How well do first-principles methods describe La2(SO4)3 (C2/c)?

### Density
| source | value | notes |
|---|---|---|
| r²SCAN | 3.74 g/cm³ | calculated |
| experiment | 3.6 g/cm³ | given as specific gravity |

### Formation energy
| source | value | notes |
|---|---|---|
| r²SCAN | -2.341 eV/atom | calculated |
| experiment | -942 kcal/mol, or -2.403 eV/atom | formation enthalpy, 298 K, recommended value |
| experiment | -3941.3 kJ/mol, or -2.4029 eV/atom | formation enthalpy, 298 K |